Simulation summary

Formula & Symmetry & Case & Functional & Remark & Result \\
\hline
Co & Fm-3m & free-standing 0.52 nm thick (100) film, 3 atomic layers, 300 K, current along [001] & r²SCAN on rescaled PBEsol geometries & not checked against measurements & width-normalised ballistic conductance for a chemical potential shift of -0.2 eV 8.33 G₀/nm; width-normalised ballistic conductance for a chemical potential shift of -0.1 eV 7.76 G₀/nm; width-normalised ballistic conductance for a chemical potential shift of +0.1 eV 7.93 G₀/nm; width-normalised ballistic conductance for a chemical potential shift of +0.2 eV 7.97 G₀/nm \\
gas-phase reaction ZrEt → Zr + Et & - & - & a collision-limit estimate on ωB97M(2)//PBE0-D3(BJ) & not checked against measurements; a ground state's spin is unsure; spin-orbit coupling is treated only roughly & log10 of an upper bound on the high-pressure rate constant in s⁻¹ at 200 °C -8.5; log10 of an upper bound on the high-pressure rate constant in s⁻¹ at 300 °C -4.1; log10 of an upper bound on the high-pressure rate constant in s⁻¹ at 400 °C -1.1 \\
thermal atomic layer deposition of MoSi₂ from MoF₆, followed by SiHCl₃ and then H₂, on the Si-terminated (112) surface of tetragonal MoSi₂ & - & doses: 10 Pa for 2 s then 100 Pa for 10 s then 100 Pa for 10 s, with 5 s purges & a mean-field microkinetic model on RPBE//rev-vdW-DF2 (worse than guessing on published processes) & this model missed its lab check; saturation is unsure, as dense layers rebuild the surface; no growth of MoSi2; that may be false, as this functional puts deposition too far uphill & net GPC (Mo, 400 °C) -0.077 atoms/nm²; net GPC (Si, 400 °C) -0.16 atoms/nm² \\
Al_Ga near the a-HfO₂/a-InGaZnO₄ interface & - & 1.0 Å into the amorphous InGaZnO4 from interface 1 & DFT-r2SCAN & one site in one model; shallow levels aren't counted & stable charge state q for any EF in the a-InGaZnO₄ gap 0.00 e \\
the reaction Si2H6* → SiH3SiH2* + H* on Ir(111) precovered with 7.8 Si per nm² & - & 1.03 nm² cell & RPBE//rev-vdW-DF2 & - & reverse activation energy relative to the separately adsorbed products 1.38 eV; transition-state level on the energy profile, with the gas-phase reactant as zero 0.56 eV \\
amorphous C₉₆H₅₄ (a-C:H, [H] = 36 at.%) & - & one H2 molecule, at one cell's bottleneck, in a ring of 23 C atoms, centred 1.64 Å from the nearest atom of the undisturbed glass, closest contact H to H 1.73 Å & r²SCAN on r²SCAN+rVV10 geometries & the same calculation in r2SCAN+rVV10 missed its lab check on average over such films; the glass is a bond-switching model & bottleneck energy of the easiest permeation path through the glass, relative to the permeant in vacuum 0.82 eV; ETS − E_min for diffusion (TS: highest point of the easiest path through the glass, min: lowest-energy site) 0.76 eV \\
gaseous GeF3(NMe3) & - & name: trifluoro(trimethylamine)germanium & ωB97M-V//ωB97X-D3(BJ) & not checked against measurements & adiabatic electron affinity EA_ad (anion fragments into a weakly bound complex) 3.13 eV \\
reaction CH₃C(C)C(C)CH₂* + O* → CH₂C(C)C(C)CH₂* + OH* on the Ru(0001) surface & - & - & RPBE//rev-vdW-DF2 & - & energy barrier measured from the isolated adsorbed reactants 1.69 eV \\